crystal, space group, functional, result
monoclinic Ta₂O₃BrCl₃, "Cm, no. 8", "r2SCAN, of the electrons alone", refractive index anisotropy (Δn) 0.203; optical refractive index 1.972
orthorhombic GeSF₂, "Cmc2₁, no. 36", r2SCAN+D4, magnetic moment 0.00 μB per atom
trigonal intermetallic K₂LiPb₆, "P3̄m1, no. 164", DFT (r2SCAN), formation energy from the elements -0.25 eV atom⁻¹
orthorhombic BaGeN₂, "Cmce, no. 64", "r2SCAN, averaged at 300 K", average hole effective mass 1.38 mₑ
LiSbP2O7, P21, DFT (r2SCAN), V/N 14.2 Å3/atom
LiGaBr4, I-4, hybrid DFT (HSE06), calculated VBM–CBM gap 4.89 eV
triclinic HgB₂S₄, "P1̄, no. 2", hybrid DFT (HSE06), calculated direct gap E_g^dir 3.70 eV
cubic intermetallic Rh₂FeGa, "Fm3̄m, no. 225", DFT (r2SCAN), theoretical density 10.25 g/cc; cohesive energy E_c 5.14 eV atom⁻¹; total density of states (TDOS) at E_F 0.979 per eV per atom